Computed values

| compound | symmetry | case | functional | remark | result |
|---|---|---|---|---|---|
| wurtzite GaN | P63mc | interstitial Si, charge +4 | r²SCAN | - | distance from Si to N (the nearest N) 1.72 Å; stretching force constant between Si and N (the nearest N) 17.9 eV/Å²; distance from Si to N (the 2nd to 3rd nearest N) 1.78 Å; stretching force constant between Si and N (the 2nd to 3rd nearest N) 11.4 eV/Å²; distance from Si to N (the 4th nearest N) 1.80 Å; stretching force constant between Si and N (the 4th nearest N) 9.7 eV/Å² |
| zinc-blende boron nitride | - | Si at an interstitial site, zero net charge | PBEsol | from a small supercell, whose images affect the defect strongly | distance from Si to N (the 2 nearest N) 1.72 Å; stretching force constant between Si and N (the 2 nearest N) 19.8 eV/Å²; distance from Si to N (the 3rd nearest N) 1.77 Å; stretching force constant between Si and N (the 3rd nearest N) 15.6 eV/Å²; distance from Si to N (the 4th nearest N) 1.87 Å; stretching force constant between Si and N (the 4th nearest N) 5.8 eV/Å² |